- Mg₈SiGe₃O₁₆ (space group Pm): BLYP+D3(BJ) (remark: doubtful: it includes the strain energy of another functional's geometry) formation energy referenced to the Pnma phases of Mg₂SiO₄ and Mg₂GeO₄ 3.362 meV atom⁻¹
- Mg8Si3GeO16 (space group Pm): OFR2 (remark: doubtful: it includes the strain energy of another functional's geometry) formation energy referenced to the Pnma phases of Mg₂SiO₄ and Mg₂GeO₄ 2.267 meV atom⁻¹